DFT results

[PET-OMat-S+D3(BJ) (machine-learned potential)] InGa3Se3S in P3m1, As_Se (site 1 of 3), 1 in 12: substitution energy E_sub = 1.39 eV
[DFT-PBEsol] Sr2CaReS6 in I4/m: volume per atom = 22.6 Å³ per atom
[r2SCAN+rVV10] MoSSe in P63mc, two-dimensional crystal, 3 layers (remark: doubtful): effective mass of electrons = 0.67 m0
[PET-OMAD-S (machine-learned potential)] Ag2CdNI in P4/mmm: max. Γ phonon freq. (computed cell) = 496.1 cm-1